Calculated properties

Sn₂Hf (space group Cmcm), -2.25% biaxial strain parallel to (001) | r2SCAN | average DOS within approximately ±0.2 eV of the Fermi level: 0.340 states/eV per atom | strain-induced change in total energy: 9.276 meV/atom | average in-plane stress (tensile positive): -2.942 GPa
Pt2Mo-type Ni₂V, -0.8% biaxial strain parallel to (001) | HSE06 | average DOS within approximately ±0.2 eV of the Fermi level: 0.580 states/eV per atom | mean magnitude of the group velocity on the Fermi surface: 5.141 10⁵ m/s | strain-induced change in total energy: 1.852 meV/atom | average in-plane stress (tensile positive): -3.500 GPa